First-principles data

HSE predicts that an interstitial Mo atom (Mo_{i}) in diamond cubic Si (#227) (charge +1, spin 1/2, about C3v symmetry, nucleus: Si with 4 Si at 2.34 to 2.46 Å and 1 Mo at 2.44 Å, 2.44 Å from the atom with the most spin, mean of 3 alike) (remark: sensitive to the k-mesh; the isotropic part lacks core polarization) has a principal ²⁹Si hyperfine value (smallest in size) of 7.18 MHz, a principal ²⁹Si hyperfine value (middle in size) of 11.8 MHz and a principal ²⁹Si hyperfine value (largest in size) of 11.8 MHz.